Computed values

ordered ZrS₁.₅Te₀.₅ [P3m1], with the lattice vectors of W₂S₃Te
functional: PBE+D3(BJ)
mean distance to the nearest neighbour: 2.561 Å
mean distance from the Zr site to its 6 nearest neighbours: 2.607 Å

HfTiTaN₃ [P3̄m1], biaxially strained by -1.5% in the (0001) plane
functional: CHGNet 0.3.0 (machine-learned potential)
energy relative to the unstrained cell: 2.977 meV/atom
mean in-plane stress, positive in tension: -2.895 GPa

NiCu₃ [Cmmm]
functional: PBEsol
longest distance from Cu to its first shell of neighbours: 2.512 Å

NaAuSe [P4/nmm]
functional: PET-OMat-S (machine-learned potential)
elastic constant C44: 10.85 GPa
Poisson's ratio (Hill average): 0.384
longitudinal speed of sound in a polycrystal: 2.548 km/s
transverse speed of sound in a polycrystal: 1.105 km/s
elastic Debye temperature: 132.5 K